Simulation summary

Compound, Symmetry, Functional, Result
Al4Ge3Sb4SiO24, Pmm2, r2SCAN+rVV10, splitting between the lowest and next conduction bands at the conduction band minimum 1.63 eV; smallest energy separation to the next band among states near the valence band maximum 0.49 eV; hole effective mass in the lightest direction 1.25 m_0; effective hole mass mh* along the direction of largest mass 1.91 m_0; abs(Ev↑ − Ev↓) 0.00 eV; energy separation between the highest and second-highest valence bands at the VBM k-point 0.79 eV
GeAs2O7, P-1, r2SCAN+rVV10, splitting between the lowest and next conduction bands at the conduction band minimum 2.14 eV; smallest energy separation to the next band among states near the valence band maximum 0.02 eV; hole effective mass in the lightest direction 3.24 m_0; effective hole mass mh* along the direction of largest mass 21.02 m_0; abs(Ev↑ − Ev↓) 0.00 eV; energy separation between the highest and second-highest valence bands at the VBM k-point 0.33 eV
lithium thiogallate, Pna21, r²SCAN, splitting between the lowest and next conduction bands at the conduction band minimum 0.50 eV; smallest energy separation to the next band among states near the valence band maximum 0.02 eV; hole effective mass in the lightest direction 0.63 m_0; effective hole mass mh* along the direction of largest mass 2.17 m_0; abs(Ev↑ − Ev↓) 0.00 eV; energy separation between the highest and second-highest valence bands at the VBM k-point 0.07 eV
LiMgZnAlS4, I-4, r²SCAN, splitting between the lowest and next conduction bands at the conduction band minimum 0.01 eV; smallest energy separation to the next band among states near the valence band maximum 0.01 eV; hole effective mass in the lightest direction 1.22 m_0; effective hole mass mh* along the direction of largest mass 1.49 m_0; abs(Ev↑ − Ev↓) 0.00 eV; energy separation between the highest and second-highest valence bands at the VBM k-point 0.07 eV
InGa2AlO6, C2/c, r2SCAN+rVV10, splitting between the lowest and next conduction bands at the conduction band minimum 3.53 eV; smallest energy separation to the next band among states near the valence band maximum 0.31 eV; hole effective mass in the lightest direction 0.86 m_0; effective hole mass mh* along the direction of largest mass 24.92 m_0; abs(Ev↑ − Ev↓) 0.00 eV; energy separation between the highest and second-highest valence bands at the VBM k-point 0.57 eV
Li2MgSiSe4, I-4, r²SCAN, splitting between the lowest and next conduction bands at the conduction band minimum 1.64 eV; smallest energy separation to the next band among states near the valence band maximum 0.11 eV; hole effective mass in the lightest direction 1.43 m_0; effective hole mass mh* along the direction of largest mass 2.16 m_0; abs(Ev↑ − Ev↓) 0.00 eV; energy separation between the highest and second-highest valence bands at the VBM k-point 0.24 eV
Y4Al4O11, P1, r²SCAN, splitting between the lowest and next conduction bands at the conduction band minimum 0.63 eV; hole effective mass in the lightest direction 0.66 m_0; effective hole mass mh* along the direction of largest mass 48.1 m_0; abs(Ev↑ − Ev↓) 0.00 eV
BeSiO3, Ibam, r²SCAN, splitting between the lowest and next conduction bands at the conduction band minimum 2.81 eV; smallest energy separation to the next band among states near the valence band maximum 0.52 eV; hole effective mass in the lightest direction 1.40 m_0; effective hole mass mh* along the direction of largest mass 3.53 m_0; abs(Ev↑ − Ev↓) 0.00 eV; energy separation between the highest and second-highest valence bands at the VBM k-point 0.71 eV